DFT results

[a learned potential, at 300 K with vibrations, on a structure that the potential relaxed and DFT didn't] Pt2AlTaO8 (space group Immm): vibrationally corrected equilibrium volume at room temperature (machine learning interatomic potential) = 10.57 Å^3/atom
[a learned potential, at 300 K with vibrations, on a structure that the potential relaxed and DFT didn't] NdNi4As3 (space group P4/mmm, No. 123): vibrationally corrected equilibrium volume at room temperature (machine learning interatomic potential) = 15.33 Å^3/atom